Calculated properties

* LaPtAs (110) surface (I4_1md), 5.9 Å film: DFT-PBEsol E_surf 1.02 J/m^2
* Pd2AgSn (110) surface (Fm-3m), 4.5 Å film: r2SCAN+SOC E_surf 0.97 J/m^2
* orthorhombic Cu2GeSe3 (010) surface (Imm2), 17.5 Å film: PET-MAD-S 1.6 (machine-learned potential) E_surf 0.30 J/m^2
* Fe2PtPdNi2 (P4/mmm), (101) surface, 7.7 Å film: MACE-MPA-0 (machine-learned potential) E_surf 2.00 J/m^2
* SrAg2Zn (11-20) surface (R3m), 4.5 Å film: SevenNet-l3i5 (machine-learned potential) E_surf 0.52 J/m^2
* Pb5HgTe6 (010) surface (C2/m), 6.8 Å film: PET-MAD-S 1.6 (machine-learned potential) E_surf 0.50 J/m^2
* Ta2Al (101) surface (I4/mcm), 9.9 Å film: r2SCAN+SOC E_surf 2.57 J/m^2
* CoCu2 (001) surface (P2/m), 12.3 Å film: MEAM (force field) E_surf 1.41 J/m^2
* Rh4InSn6 (001) surface (I-42m), 9.7 Å film: MACE-MPA-0 (machine-learned potential) E_surf 0.84 J/m^2
* Ta4Pt5Zn (101) surface (P4/mmm), 5.6 Å film: r2SCAN+SOC (remark: doubtful: it includes the strain energy of another functional's geometry) E_surf 2.52 J/m^2
* ordered AgIn0.5Ga0.5SeTe (100) surface (C2), 12.5 Å film: DFT-PBEsol E_surf 0.52 J/m^2
* Mg2PdAu8 (C2/m), (110) surface, 3.9 Å film: hybrid DFT (HSE06) (remark: doubtful: it includes the strain energy of another functional's geometry) E_surf 1.12 J/m^2